Simulation summary

Within r²SCAN, cubic BaTaO<sub>3</sub> (space group Pm-3m) is found to have a polarization contrast in reflectance at 633 nm of 0 points, a mean imaginary relative permittivity ε″ due to interband transitions in the 800–2500 nm range of 0.2, a mean absorption cross section per unit volume of a small sphere in water at wavelengths from 700 to 1350 nm of 48.2 μm² per μm³ and a mean absorption cross section per unit volume of a small sphere in water at wavelengths from 400 to 700 nm of 18.3 μm² per μm³. Within r2SCAN+rVV10, cubic barium bismuthate (space group Pm-3m) is found to have a polarization contrast in reflectance at 633 nm of 0 points, a mean imaginary relative permittivity ε″ due to interband transitions in the 800–2500 nm range of 0.0, a mean absorption cross section per unit volume of a small sphere in water at wavelengths from 700 to 1350 nm of 41.6 μm² per μm³ and a mean absorption cross section per unit volume of a small sphere in water at wavelengths from 400 to 700 nm of 3.6 μm² per μm³. Within r²SCAN, tetragonal K<sub>8</sub>Na<sub>6</sub>Cu<sub>30</sub>Au<sub>15</sub> (space group P4/mmm) (wavelength: 633, thickness: 10) is found to have a polarization contrast in reflectance at 633 nm of 0 points and a CIELAB a* − b* of 11. tetragonal Sc<sub>17</sub>Ti<sub>18</sub>N<sub>36</sub> (space group I-4m2) (wavelength: 633, thickness: 10) was studied in r²SCAN, where its polarization contrast in reflectance at 633 nm equals 4 points, its mean absorption cross section per unit volume of a small sphere in water at wavelengths from 400 to 700 nm equals 12.0 μm² per μm³, its mean absorption cross section per unit volume of a small sphere in water at wavelengths from 700 to 1350 nm equals 24.0 μm² per μm³ and its mean imaginary relative permittivity ε″ due to interband transitions in the 800–2500 nm range equals 9.1. Within r²SCAN, monoclinic Bi<sub>2</sub>GaO<sub>5</sub> (space group C2/c) is found to have a polarization contrast in reflectance at 633 nm of 5 points, a mean imaginary relative permittivity ε″ due to interband transitions in the 800–2500 nm range of 4.4, a mean absorption cross section per unit volume of a small sphere in water at wavelengths from 700 to 1350 nm of 7.8 μm² per μm³ and a mean absorption cross section per unit volume of a small sphere in water at wavelengths from 400 to 700 nm of 3.6 μm² per μm³. La2O2Te5 (space group Cmcm) was studied in r²SCAN, where its polarization contrast in reflectance at 633 nm equals 74 points. rock-salt zirconium nitride (space group Fm-3m) was studied in r2SCAN+rVV10, where its polarization contrast in reflectance at 633 nm equals 0 points. tetragonal NbS<sub>4</sub> (space group P4/mcc) was studied in r²SCAN, where its polarization contrast in reflectance at 633 nm equals 18 points, its mean imaginary relative permittivity ε″ due to interband transitions in the 800–2500 nm range equals 0.4, its mean absorption cross section per unit volume of a small sphere in water at wavelengths from 700 to 1350 nm equals 6.6 μm² per μm³ and its mean absorption cross section per unit volume of a small sphere in water at wavelengths from 400 to 700 nm equals 7.0 μm² per μm³.